a tetragonal (P42/nmc) HfO2 supercell with 6.25 La atoms per 100 cation sites and 1.56 compensating vacancies per 100 O sites, with the dopants filling consecutive cation planes stacked along [001] of the polar phase (no external stress, supercell composition Hf30La2O63) was studied in r2SCAN+rVV10 (remark: the tetragonal cell is distorted, and is tetragonal only on average), where its average Born effective charge of La equals 4.24 e, its average Born effective charge of Hf equals 5.23 e and its average Born effective charge of O equals -2.62 e.